First-principles data

Compound	Symmetry	Case	Functional	Theoretical band gap [eV]
AlGa3P2Sb2	C2, monoclinic	-3% biaxial strain in the (100) plane, other dimensions held	CAM-B3LYP	4.2
HfTaC2	P4/mmm, tetragonal	-	DFT (r2SCAN)	0.0
GeSiCSn	Cc, monoclinic	at 2.5 GPa	hybrid DFT (HSE06)	0.5
Ga3PAsSb	Imm2, orthorhombic	-	rSCAN	0.6
In6PBi4Sb	P3m1, trigonal	-	DFT (PBEsol)	0.0
Rh2ZnAl	Fm-3m, cubic	+1% uniaxial strain along [001]	HISS	0.0
BiAlSe3	R3m, rhombohedral	-	HSE06+D3(BJ)	0.8
Ca2Co4B4ON	Cmmm, orthorhombic	-2.4% uniaxial strain along [100]	PBEsol+DMFT	0.0
ordered Sc0.5Al0.5N	R-3m, rhombohedral	at 8 GPa	DFT (LDA)	0.6
K3NaN4I2	Cm, monoclinic	-	HSEsol	0.0
CsNa2BN2	I4/mmm	-	DFT (PBEsol)	2.5
ordered HfTe0.25Se0.75	C2, monoclinic	-	N12-SX	0.0
InGaTe	P3m1, trigonal	+2% uniaxial strain along [0001], other dimensions held	DFT (LDA)	0.0
La2OTe2	Ibam	-	hybrid DFT (HSE06)	0.9
NaAgCdSiO4	I-4, tetragonal	-	evGW0@PBEsol	2.7
NbMoS3Se	P3m1	-	rev-vdW-DF2	0.0
CdHg3Zn2S6	P3m1, trigonal	-	r²SCANh	1.2
Sr2LaTaO6	R-3, rhombohedral	-	rev-vdW-DF2	3.7
SrMgZn2F8	Cmmm	-	DFT (LDA)	4.6
NaAlSbH	P6_3mc, hexagonal	-	hybrid DFT (HSE06)	2.2
ordered AlAs0.25Sb0.75	I-42m, tetragonal	-	DD-RSH-CAM	1.7
BSi2P	I-42d, tetragonal	-	DFT (PBEsol)	0.2
Y3PdAg2	P4/mmm	-	r²SCAN-L	0.0
TiV2Rh9	P-3m1, trigonal	-	hybrid DFT (HSE06)	0.0
Ba2Y2AsP	Imma, orthorhombic	-	hybrid DFT (HSE06)	0.0
LaLuV2O8	I-4m2, tetragonal	-	hybrid DFT (HSE06)	4.6
TiCo3B	Pm-3m, cubic	-	HISS	0.0
Sc3YO6	P3m1, trigonal	-	DD-r²SCANH	5.9
BaNiO3	P6_3mc, hexagonal	+2.4% uniaxial strain along [1-100]	HISS+SOC	3.7
Sr3CaCl8	Pm-3m	-	evGW@r²SCAN	8.2
La2Ge2Se	R-3m	at 8 GPa	hybrid DFT (HSE06)	0.0
ordered Sc0.5In0.5N	P-3m1, trigonal	-	AK13	1.4